Crystal	Symmetry	Case	Theory	Remark	Result
WIr3O8	Immm	Al substituting for Ir (site 1 of 2), 1 in 6	PBE	-	cell parameter a 6.223 Å; lattice constant b 6.469 Å; lattice constant c 6.539 Å; average distance from the dopant site to its 6 nearest neighbors 1.972 Å; atomic volume change ΔΩ/Ω0 -1.679 %
trigonal Cd3ZnSe2Te2(11-20)	P3m1	11.1 Å thick	PET-OMat-S+D3(BJ) (machine-learned potential)	-	surface energy σ 0.28 J m-2
orthorhombic iron nickel boride FeNiB2(010)	Pmn21	10.2 Å thick	MACE-MPA-0 (machine-learned potential)	-	surface energy σ 2.28 J m-2
hafnium nickel silicide HfNiSi	-	thin (110)-oriented layer, ca. 10 Å thick, in the ordered crystal's own setting, outermost Hf sites occupied by Pd	PBEsol	-	mean distance to the closest neighbouring atom 2.376 Å; z_max − z_min of the atomic positions 8.718 Å; shortest interatomic distance between a substituted site and the remainder of the film 2.388 Å
trigonal ZrTiS2Se2	P-3m1	neutral missing titanium atom (VTi), relative to the pure elements, supercell of 24 atoms	PET-MAD-S 1.6 (machine-learned potential)	doubtful: it includes the strain energy of another functional's geometry	ΔEf 8.32 eV
hexagonal nickel silicide Ni7Si4	P-6m2	platinum at the nickel position (PtNi) (next to 3 Si), substitution level 1/21	PBEsol	-	cell parameter a 3.852 Å; lattice constant c 9.733 Å; average distance from the dopant site to its 3 nearest neighbors 2.316 Å; atomic volume change ΔΩ/Ω0 1.946 %
rhombohedral tantalum niobium carbide TaNbC2(11-20)	R-3m	6.3 Å thick	PBE	doubtful: it includes the strain energy of another functional's geometry	surface energy σ 3.26 J m-2
ZrTaN2	P-6m2	(11-20) surface, 6.1 Å film	PBE	-	mean distance to the closest neighbouring atom 2.096 Å; z_max − z_min of the slab's atomic positions 4.607 Å; minimum interatomic distance 1.999 Å
rhombohedral zinc mercury telluride ZnHgTe2(11-20)	R3m	11.3 Å thick	PBEsol+D3(BJ)	doubtful: it includes the strain energy of another functional's geometry	surface energy σ 0.49 J m-2
InGaAlP3	P3m1	(11-20) surface, 8.0 Å film	PBE	-	CBM depth below vacuum 4.05 eV
hexagonal MoSeTe	P63mc	freestanding sheet, 3 ML	LDA+SOC	doubtful	CBM depth below vacuum 3.73 eV
monoclinic sodium antimonite(001)	C2/c	8.7 Å thick	r2SCAN	-	ionisation energy 4.78 eV